RPBE ΔSCF on r2SCAN+rVV10 geometries run on pristine CoSi2(111) terminated by a complete Si–Co–Si triple layer, Cl atom (bonded to Mo, and to Si and Co of the surface) of intact adsorbed MoOCl4, coverage = 0.91/nm2 (remark: its lab check passed, but had no case like this; partly dissociated, with a bond stretched by over 18%; at best metastable, as a reacted form is lower) finished: Cl 2p3/2 binding energy (referenced to the Fermi level, calibrated to one measured line) = 198.59 eV
HSE06 ΔSCF on r2SCAN+rVV10 geometries run on Ge(100)-p(2×2) (clean, buckled dimers), Cl atom (in Cl5Si2; bonded to Si; Cl-Si 2.07 Å; one of 4 alike) of reacted Si2Cl6 (split into Cl5Si2 (on Ge) and Cl (on Ge)), coverage = 0.78/nm2 (remark: its lab check passed, but had no case like this; other products may be lower) finished: E_B(Cl 2p3/2) (adsorbate-free surface E_vac = 0, calibrated to one experimental line) = 204.47 eV
r2SCAN ΔSCF on r2SCAN+rVV10 geometries run on hydroxylated monoclinic HfO2(-111), with 2.3 terminal OH and 2.3 bridging OH per nm², Cl atom (in Cl3Ge; bonded to Ge, and to Hf of the surface; one of 2 alike) of reacted GeCl4 (split into Cl3Ge (on Hf and O) and Cl (on Hf)), coverage 0.76 per nm² (remark: its lab check passed, but had no case like this; other products may be lower) finished: E_B(Cl 2p3/2) (adsorbate-free surface E_vac = 0, calibrated to one experimental line) = 203.75 eV
PBEsol ΔSCF on r2SCAN+rVV10 geometries run on α-cristobalite-type SiO2(101) with a surface fluorine concentration of 4.9 × 10¹⁸ atoms m⁻², Cl atom (bonded to Ta; Cl-Ta 2.23 Å) of intact adsorbed TaCl5, coverage = 0.61/nm2 (remark: its lab check passed, but had no case like this) finished: E_B(Cl 2p3/2) (adsorbate-free surface E_vac = 0, calibrated to one experimental line) = 206.02 eV
r2SCAN ΔSCF on r2SCAN+rVV10 geometries run on distorted cubic TaN(100) without adsorbates, Cl atom (in Cl2Ga; bonded to Ga, and to Ta of the surface; one of 2 alike) of reacted GaCl3 (split into Cl2Ga (on Ta) and Cl (on Ta)), coverage = 0.65/nm2 (remark: its lab check passed, but had no case like this; the thin slab distorts; the surface is metastable, as it has a lower form; the slab is probably too thin, so it may be 0.4 eV off; other products may be lower) finished: Cl 2p3/2 binding energy (referenced to the Fermi level, calibrated to one measured line) = 199.01 eV
PBEsol ΔSCF on r2SCAN+rVV10 geometries run on clean p(2×2)-reconstructed Si0.5Ge0.5(100) surface with asymmetric dimers, Cl atom (bonded to Zr, and to Si of the surface; one of 2 alike) of intact adsorbed ZrCl4, coverage = 0.82/nm2 (remark: its lab check passed, but had no case like this; one random arrangement of the alloy) finished: E_B(Cl 2p3/2) (adsorbate-free surface E_vac = 0, calibrated to one experimental line) = 204.52 eV
HSE06 ΔSCF on r2SCAN+rVV10 geometries run on zinc-blende ZnS(110) at 1 ML H2S (one per top Zn), a third of it split into SH and H, Cl atom (bonded to Mo; one of 2 alike) of intact adsorbed MoO2Cl2, coverage = 0.82/nm2 (remark: its lab check passed, but had no case like this; the surface is metastable, as it has a lower form) finished: E_B(Cl 2p3/2) (adsorbate-free surface E_vac = 0, calibrated to one experimental line) = 203.55 eV
HSE06 ΔSCF on r2SCAN+rVV10 geometries run on Si(111) with a full monolayer of F, one bound to each top Si atom, Cl atom (bonded to Si of the surface) of reacted ZrCl4 (split into Cl3FZr (with F from the slab, on F) and Cl (on Si)), coverage = 0.87/nm2 (remark: its lab check passed, but had no case like this; an idealized termination; other products may be lower) finished: E_B(Cl 2p3/2) (adsorbate-free surface E_vac = 0, calibrated to one experimental line) = 205.43 eV
r2SCAN ΔSCF on r2SCAN+rVV10 geometries run on chlorinated rutile TiO2(110), with 2.6 terminal Cl and 2.6 bridging Cl per nm², surface Cl atom (bonded to Cl and Ti; 0.2 Å above the adsorbate-free surface's top heavy atom) beside reacted F2 (split into 2 × F (on Ti)), coverage 0.87 per nm² (remark: its lab check passed, but had no case like this; other products may be lower; less sure, as electrons probably drifted into a level that the hole pulls down) finished: E_B(Cl 2p3/2) (adsorbate-free surface E_vac = 0, calibrated to one experimental line) = 205.61 eV
RPBE ΔSCF on r2SCAN+rVV10 geometries run on bare Au(111), Cl atom (bonded to 3 Au of the surface) of the adsorbed product of the step TiCl4 → TiCl3* + Cl*, coverage 0.86 per nm² (remark: its lab check passed, but had no case like this; the real surface's full reconstruction is left out; the product may have lower forms) finished: Cl 2p3/2 binding energy (referenced to the Fermi level, calibrated to one measured line) = 197.50 eV
PBEsol ΔSCF on r2SCAN+rVV10 geometries run on clean C54 TiSi2(001) surface, Cl atom (bonded to Mo) of intact adsorbed MoOCl4, coverage = 0.64/nm2 (remark: its lab check passed, but had no case like this; the thin slab distorts; the surface is metastable, as it has a lower form; partly dissociated, with a bond stretched by over 18%; at best metastable, as a reacted form is lower; a charge-transfer final state, so the main line may lie higher) finished: Cl 2p3/2 binding energy (referenced to the Fermi level, calibrated to one measured line) = 197.18 eV
r2SCAN ΔSCF on r2SCAN+rVV10 geometries run on beta-Ga2O3 (010) (clean surface), Cl atom (in Cl4Ta; bonded to Ta) of reacted TaCl5 (split into Cl4Ta (on Ga and O) and Cl (on Ga)), coverage = 0.73/nm2 (remark: its lab check passed, but had no case like this; the surface is metastable, as it has a lower form; other products may be lower) finished: E_B(Cl 2p3/2) (adsorbate-free surface E_vac = 0, calibrated to one experimental line) = 204.43 eV
PBEsol ΔSCF on r2SCAN+rVV10 geometries run on clean In0.5Ga0.5As(110) slab, Cl atom (bonded to Cl) of intact adsorbed Cl2, coverage = 0.69/nm2 (remark: its lab check passed, but had no case like this; the alloy is an ordered stand-in; at best metastable, as a reacted form is lower; less sure, as electrons probably drifted into a level that the hole pulls down) finished: E_B(Cl 2p3/2) (adsorbate-free surface E_vac = 0, calibrated to one experimental line) = 201.42 eV
PBEsol ΔSCF on r2SCAN+rVV10 geometries run on Rh(111) (clean surface), Cl atom (bonded to Si, and to Rh of the surface; one of 3 alike) of intact adsorbed SiHCl3, coverage = 1.01/nm2 (remark: its lab check passed, but had no case like this; at best metastable, as a reacted form is lower) finished: Cl 2p3/2 binding energy (referenced to the Fermi level, calibrated to one measured line) = 200.27 eV
HSE06 ΔSCF on r2SCAN+rVV10 geometries run on fluorinated (110) surface of rutile SnO2 with 4.7 terminal and 4.7 bridging F atoms per nm², Cl atom (in Cl2MoO2; bonded to Mo; one of 2 alike) of reacted MoO2Cl2 (turned into Cl2FMoO2 (with F from the slab, on F and Sn)), coverage = 0.78/nm2 (remark: its lab check passed, but had no case like this; other products may be lower) finished: E_B(Cl 2p3/2) (adsorbate-free surface E_vac = 0, calibrated to one experimental line) = 204.72 eV
RPBE ΔSCF on r2SCAN+rVV10 geometries run on Pt(111) (clean surface), Cl atom (in AlCl2; bonded to Al, and to Pt of the surface) of the adsorbed product of the step AlCl3 → AlCl2* + Cl*, coverage = 0.94/nm2 (remark: its lab check passed, but had no case like this; the program warned about the relaxation's electronic state; the product may have lower forms) finished: Cl 2p3/2 binding energy (referenced to the Fermi level, calibrated to one measured line) = 198.15 eV